compound & space group & system & theory & remark & result & experimental value \\
\hline
CuHf2As3 & P-4m2 & - & r2SCAN & - & lattice constant a 3.674 Å; lattice constant c 8.003 Å; density 9.921 g/cm³; mean distance to the nearest neighbour 2.676 Å & - \\
KLiMg2Bi2 & P4mm & - & PBEsol & - & shear modulus (Hill average) 7.93 GPa; Young's modulus (Hill average) 20.74 GPa; elastic constant C11 55.47 GPa; elastic constant C12 1.72 GPa; elastic constant C13 9.24 GPa & - \\
FePtNi10 & C2/m & -0.8% uniaxial strain along [010] & EAM (force field) & without LO-TO splitting & highest zone-center phonon 317 cm⁻¹ & - \\
Al2SSe2 & Imm2 & - & rSCAN & - & calculated smallest direct gap 2.725 eV & - \\
Cd3ZnS3Te & Pm & +1% biaxial strain in the (010) plane, other dimensions held & MACE-MPA-0+D3(BJ) (machine-learned potential) & without LO-TO splitting & highest zone-center phonon 274 cm⁻¹ & - \\
ZnHfO3 & R3c & - & r2SCAN & - & lattice constant a 5.282 Å; lattice constant c 14.33 Å; density 8.399 g/cm³; mean distance to the nearest neighbour 2.002 Å & - \\
PtAu3 & Pmmm & - & MACE-MPA-0 (machine-learned potential) & - & volume 17.4 Å³ per atom & - \\
niobium diboride & Pmmn & on the lattice of WB2 & HSE06 & - & calculated band gap 0.00 eV & unstrained NbB2 (phase not stated): band gap = 0 eV (metallic, no gap) \\
BaLuTe2 & R-3m & - & PBEsol & - & elastic Debye temperature 197.9 K & - \\
FeCoS2 & P-4m2 & - & r2SCAN+rVV10 & without LO-TO splitting & highest zone-center phonon 417 cm⁻¹ & - \\
AlSiCN & P3m1 & -1.5% biaxial strain in the (11-20) plane & LDA & - & volume 9.9 Å³ per atom & - \\
Zr4Ti2O3 & C2/m & - & HSE06 & - & density of states within about 0.4 eV of the Fermi level 0.247 states/eV per atom; highest zone-centre vibration of the computed cell 463.5 cm⁻¹; energy of mixing from Ti2O and Zr2O in the P-3m1 structure 64.53 meV/atom & - \\
KInTe2 & I-4m2 & - & PBEsol on HSE06 bands+SOC & - & electron mobility at 300 K (mean over directions) 278.1 cm²/(V s); electron mobility at 300 K (in the basal plane) 257.7 cm²/(V s); electron mobility at 300 K (along c) 318.9 cm²/(V s) & - \\
Ba3SrAg4Se6 & Cm & -1% biaxial strain in the (100) plane & PET-OMat-S (machine-learned potential) & - & energy relative to the unstrained cell 1.310 meV/atom; mean in-plane stress, positive in tension -0.754 GPa & - \\
Y3AsS2 & P-3m1 & - & LDA+SOC & - & density of states within about 0.2 eV of the Fermi level 0.388 states/eV per atom & - \\
titanium aluminide & Pnma & - & HSE06 & - & calculated band gap 0.00 eV & TiAl (phase not stated): band gap = 0 eV (metallic, no gap) \\
Nb5Ir & Cmmm & - & PBEsol & - & lowest optical phonon at the zone centre (negative if imaginary) 130.6 cm⁻¹ & - \\
LaYBi2 & R-3m & +1% biaxial strain in the (10-10) plane & PBEsol & - & lowest optical phonon at the zone centre (negative if imaginary) 82.50 cm⁻¹ & - \\
rhodium metal & P63/mmc & +2% biaxial strain in the (0001) plane & r2SCAN+SOC & - & calculated band gap 0.00 eV & unstrained Rh (phase not stated): band gap = 0 eV (a metal, no gap) \\
Ni2TiAl & Fm-3m & - & r2SCAN & without LO-TO splitting & highest zone-center phonon 331 cm⁻¹ & - \\
In4BSb5 & Imm2 & - & HSE12s & - & volume 30.9 Å³ per atom & - \\
FrCsTiCl6 & F-43m & - & r2SCAN+D3(BJ) & doubtful & hole mass (harmonic mean over directions) 2.240 m_e & - \\
SnHgSeTe & Pmc21 & - & optB88-vdW & without LO-TO splitting & highest zone-center phonon 159 cm⁻¹ & - \\
ZrPdP & P-62m & - & vdW-DF-C09 & - & density of states within about 0.2 eV of the Fermi level 0.693 states/eV per atom & - \\
NaKInGaF6 & F-43m & - & optB88-vdW & - & electron effective mass 0.79 electron masses & - \\
CaMg2As2O8 & P-3 & on the lattice of CaMg2P2O8 & optPBE-vdW & - & calculated smallest direct gap 3.869 eV & - \\
Co3Ag2Ru3 & P3m1 & on the lattice of Co3Ag2Cu3 & r2SCAN & without LO-TO splitting & highest zone-center phonon 315 cm⁻¹ & - \\
V4FeNi & P4/mmm & - & PET-OMat-S (machine-learned potential) & - & formation energy -0.08 eV per atom & - \\
delafossite AgAlO2 & R-3m & - & r2SCAN+D3(BJ) & - & static dielectric constant 10.0 & - \\
silver tetraiodozincate & I-4 & - & PBEsol & - & formation energy -0.54 eV per atom & - \\
Au4MnCu & P2/m & - & SevenNet-0 (machine-learned potential) & doubtful: the cell and its end members may not have kept one structure & energy of mixing from Au2Cu and Au2Mn in the I4/mmm structure 12.81 meV/atom & - \\
Hf2As3S & P4mm & - & HSE06 & doubtful: it includes the strain energy of another functional's geometry & formation energy -1.01 eV per atom & - \\